{"formula": "ZB GaAs", "case": "Si_Ga-V_Ga pair, charge 0, spin 1, about C1 symmetry, nucleus: As with 4 Ga at 2.45 to 2.48 Å, 4.02 Å from the atom with the most spin", "xc": "r2SCAN on HSE06 geometries", "remark": "the ground state is unsure", "arsenic-75 quadrupolar coupling constant C_Q [MHz]": 13.1, "N↑ − N↓ in the atom's Voronoi cell [electrons]": 0.046}